Relaxed structures from a DFT study of the gas-phase oxidative addition Pt(acac)2 + CH3CH2I → Pt(C2H5)(acac)2I; acac: acetylacetonate

They can include metastable forms and fragments. Learned potentials proposed many of the starting structures.

A free molecule (12 C, 19 H, 1 I, 4 O and 1 Pt atoms, singlet), relaxed in ωB97X-D3(BJ):
37
pbc="F F F"
Pt -0.84 0.003 0.195
C -1.966 1.678 -0.1
H -1.254 2.501 0.072
H -2.708 1.697 0.71
C -2.631 1.784 -1.462
H -3.24 2.704 -1.507
H -1.893 1.838 -2.277
H -3.293 0.928 -1.654
C 2.667 1.899 -1.438
H 3.397 1.506 -0.713
H 2.438 2.934 -1.144
H 3.107 1.89 -2.443
C 1.407 1.075 -1.353
O 0.861 1.077 -0.204
C 0.947 0.397 -2.496
H 1.545 0.5 -3.4
C -0.204 -0.4 -2.595
C -0.552 -1.046 -3.91
H 0.203 -0.855 -4.683
H -0.663 -2.129 -3.756
H -1.528 -0.66 -4.245
O -1.051 -0.65 -1.675
C -0.166 0.61 4.329
H -1.227 0.664 4.619
H 0.211 1.641 4.259
H 0.395 0.062 5.096
C -0.071 -0.044 2.974
O -0.665 0.646 2.061
C 0.6 -1.257 2.842
H 1.017 -1.669 3.76
C 0.824 -2.013 1.658
C 1.581 -3.316 1.774
H 0.847 -4.138 1.741
H 2.248 -3.43 0.909
H 2.152 -3.392 2.709
O 0.433 -1.712 0.501
I -2.929 -1.325 0.846
